SnCuAu$_2$Te$_4$ in #121 / optB88-vdW (remark: doubtful: it includes the strain energy of another functional's geometry) / E$_{form}$ -0.1 eV per atom
Ga$_2$IrBa in #65 / r²SCAN / E$_{form}$ -0.5 eV per atom
Cs$_2$Te$_5$ in #12 / r²SCAN / E$_{form}$ -0.7 eV per atom
Al$_2$Cu$_3$Rh$_2$Nb in #156 / HSE (remark: doubtful: it includes the strain energy of another functional's geometry) / E$_{form}$ -0.4 eV per atom
Ni3AuCu2 in P6/mmm / PET-OMat-S (machine-learned potential) / E$_{form}$ 0.3 eV per atom
Pt$_4$GeSi in #123 / RPA@r²SCAN / E$_{form}$ -0.5 eV per atom
Hf2ZrV3N6 in P-62m / TPSS / E$_{form}$ -1.2 eV per atom
C$_2$H$_6$Zn in #14 / AM05 (remark: doubtful: it includes the strain energy of another functional's geometry) / E$_{form}$ 0.0 eV per atom
Cd$_3$Pb$_3$SSe$_5$ in #156 / WC (remark: doubtful: it includes the strain energy of another functional's geometry) / E$_{form}$ -0.4 eV per atom
InSbSe2Te in P3m1 / rev-vdW-DF2 / E$_{form}$ -0.3 eV per atom
Cu$_2$GeSeTe$_2$ in #36 / SevenNet-0 (machine-learned potential) / E$_{form}$ -0.2 eV per atom
AgZrF$_6$ in #225 / SevenNet-l3i5 (machine-learned potential) / E$_{form}$ -2.7 eV per atom